Calculations on the O–Ti complex ($\mathrm{O_{i}}$–$\mathrm{Ti_{Hf}}$) in monoclinic hafnium oxide (charge 0, on the O site with 3 Hf at 2.04 to 2.14 Å, atom: Hf with 8 O at 2.06 to 2.27 Å, 2.2 Å from the defect) with DFT (r2SCAN) yield a net Bader charge on Hf in the ground state of 2.66 e and a defect-induced change in the Bader charge on hafnium of 0.01 e. Calculations on a Hf atom (bonded to 4 I, and to 2 O of the surface) of intact adsorbed HfI4 on amorphous SiO$_{2}$ surface at a coverage of 4.1 OH per nm² (coverage 0.69 per nm²) with r2SCAN on r2SCAN+rVV10 geometries (remark: one small patch, and a learned potential made the glass; the surface is metastable, as it has a lower form) yield a net Bader charge of the hafnium atom in the ground state of 2.15 e, a net Bader charge of the core-ionized hafnium atom, core-hole charge included of 1.95 e and a Bader electrons gained by the adsorbate upon core-hole creation (overestimates the charge transfer) of 0.14.